Ag2BaSiSe2Te2 (space group Fmm2), [001] axis strained uniaxially by +1% by HSE06 → longest Si bond length in the first coordination shell 2.512 angstrom, average transverse strain -0.277 %
Al2FeV3C2 (space group P3m1), biaxially strained by -2% in the (0001) plane by r2SCAN → perpendicular strain ε_⊥ along the (0001) normal 1.281 %
MnNiCu5 (space group Cm) by PET-OMat-S (machine-learned potential) (remark: not the ground state) → G_Hill 52.56 GPa, Hill-averaged Young's modulus 137.9 GPa, ν (Hill average) 0.312, speed of sound (longitudinal, polycrystalline) 4.730 km/s, v_t (polycrystal) 2.472 km/s, elastic-constant Debye temperature T_D 360.6 K
Mo3V2Ta (space group I4/mmm) by r2SCAN+SOC → mean density of states in a window of roughly ±0.4 eV centred on E_F 0.800 states/eV per atom
In5BAs4Sb2 (space group P3m1) by PET-OMAD-S (machine-learned potential) → compression modulus 52 GPa
VHfTi2N4 (space group R3m), biaxially strained by -3% in the (0001) plane by r2SCAN → mean atomic volume 9.5 Å3/atom
BiAu2Pt2Ba2AsP2 (space group P4mm) by PBEsol → mean atomic volume 21.6 Å3/atom
Fe3Ta2Hf (space group P4/mmm) by r2SCAN → formation enthalpy -0.08 eV/atom
Pt3Ag5 (space group Cmmm) by r2SCAN → mean atomic volume 16.4 Å3/atom
VNb2Ta3As3P3 (space group C2), [001] axis strained uniaxially by +3% by r2SCAN → lattice constant a 4.769 angstrom, b 11.40 angstrom, unit-cell parameter c 7.747 angstrom, calculated density 9.177 g/cc, average nearest-neighbour interatomic distance 2.533 angstrom, shortest As–neighbor distance in the first coordination shell 2.551 angstrom
CuTiTa (space group P4/nmm) by MGGAC → mean density of states in a window of roughly ±0.2 eV centred on E_F 0.728 states/eV per atom
V2Ti2Si4As3P (space group I4mm) by r2SCAN → C33 315.9 GPa, C44 98.06 GPa, ν (Hill average) 0.198, speed of sound (longitudinal, polycrystalline) 7.477 km/s, v_t (polycrystal) 4.588 km/s, elastic-constant Debye temperature T_D 615.3 K
In4S2Se3Te (space group Pm) by r2SCAN+D3(BJ) → 50th-percentile optical transition energy 4.431 eV
Ba3Fe2GeO9 (space group P-3m1) by PBEsol+DMFT → largest screened d-shell local moment in the paramagnetic phase 3.882 Bohr magnetons, largest instantaneous d-shell magnetic moment 4.030 Bohr magnetons
Sn5SrTe6 (space group C2/m) by HSE06 → m_e* 0.14 mₑ
IrHf5 (space group C2/m) by PET-MAD-S 1.6 (machine-learned potential) → compression modulus 109 GPa
HgPbZn2S3Se (space group Cm) by r2SCAN+rVV10 → formation enthalpy -0.60 eV/atom
NiPt2CoFe6 (space group P4mm), at 7.5 GPa by r2SCAN → net magnetization 2.09 μB/atom
Pd4PtFeMn4 (space group P4mm) by HSE06 (remark: not the ground state) → calculated bandgap energy 0.00 eV
Hf6CN5 (space group C2/m) by PBEsol → shortest Hf–neighbor distance in the first coordination shell 2.226 angstrom, longest Hf bond length in the first coordination shell 2.284 angstrom
Co2NiAl (space group Fm-3m), +1.6% uniaxial strain along [111] by LDA (VWN) → net magnetization 0.55 μB/atom
PdNi2Co (space group P4/mmm), biaxially strained by +2% in the (001) plane by PBEsol → mean atomic volume 11.7 Å3/atom
Cd2AgY3 (space group P-3m1) by HSE06 → mean density of states in a window of roughly ±0.2 eV centred on E_F 0.615 states/eV per atom
Cu3TaZr2 (space group P4/mmm) by r2SCAN (remark: doubtful: the cells may be in different spin or electronic states, so their differences needn't come from the stated change) → formation enthalpy 0.00 eV/atom